DFT results

compound & symmetry & method & result & expt. \\
\hline
CsMn2AsS & No. 107 & r²SCAN & density 4.54 g/cc; formation energy ΔE_cp relative to the most competing phases -32 meV per atom; cohesive energy per atom 3.56 eV/atom & - \\
Cs2PbPdBr6 & Fm-3m & r2SCAN+rVV10 & heat of formation -1.27 eV/atom & - \\
Ba3CdTa2O9 & No. 164 & r2SCANh & magnetization M 0.00 Bohr magnetons per atom & - \\
SOCl2 & No. 62 & r2SCAN+D4 & heat of formation -0.69 eV/atom & - \\
Ca2Pd3Ga & No. 166 & r²SCAN & heat of formation -0.81 eV/atom & - \\
gersdorffite (NiAsS) & No. 198 & PBE & density 5.93 g/cc; formation energy ΔE_cp relative to the most competing phases -34 meV per atom; cohesive energy per atom 3.93 eV/atom; D(E_F) 0.56 per eV per atom & density 5.9 g/cm³ (gersdorffite, average for mineral) \\
LiMoO2 & No. 166 & HSE06 & bandgap calculated with the HSE06 hybrid functional 2.85 eV & - \\
GdAlWO6 & P-31c & r2SCAN+U & calculated band-gap energy 3.64 eV & - \\
YReMn & No. 74 & r²SCAN & highest magnetic moment on any atom 3.26 μB; magnetic polarization J 0.00 T; magnitude of the spin polarisation P at the Fermi energy 0.0 %; energy change from FM to the most stable non-FM ordering -223 meV per magnetic atom & - \\
YB4 & No. 127 & r²SCAN & Fermi-level density of states projected onto boron p orbitals 0.047 per eV per atom of any kind & - \\
BaSrTe2 & No. 166 & PBE & heat of formation -1.78 eV/atom & - \\
BaGdCuTe2Se & No. 63 & r²SCAN & highest magnetic moment on any atom 6.99 μB; magnetic polarization J 0.00 T; energy change from FM to the most stable non-FM ordering -1 meV per magnetic atom & - \\